tetragonal K₂PdCl₄ (potassium chloropalladite) in P4/mmm by WC (remark: doubtful: it includes the strain energy of another functional's geometry) -> formation enthalpy -1.42 eV per atom [expt.: formation enthalpy -1095 kJ/mol (298 K)]
rhombohedral Y₃GaN₄ in R-3m by PBE -> theoretical min. direct gap 1.411 eV
ThSb2 in P4/nmm, +1.5% biaxial strain in the (110) plane by r2SCAN -> softest optical mode frequency at q = 0 (negative if unstable) 46.68 cm^-1
orthorhombic Sn₈S₂Se₃Te₃ in Pmm2 by PBE (remark: doubtful: the gap is so narrow that the bands may be crossed or inverted) -> theoretical electronic band gap 0.05 eV
trigonal AlBNAs in P3m1 by LDA (remark: doubtful) -> density of states within about 0.2 eV of the Fermi energy 0.124 states/eV per atom
monoclinic Sr₂CP₂Cl₂ in C2/m by PBE -> hole effective mass (harmonic mean over directions) 0.851 m₀, G_VRH 8.73 GPa, Young's modulus (Voigt–Reuss–Hill average) 23.93 GPa, Poisson's ratio ν_H in the Hill approximation 0.370, isotropic aggregate V_P 3.923 km/s
cubic Ti₃AuC in Pm-3m by PBE -> bulk elastic modulus 171 GPa
cubic WAg in Pm-3m by r2SCAN -> V/N 16.3 Å³/atom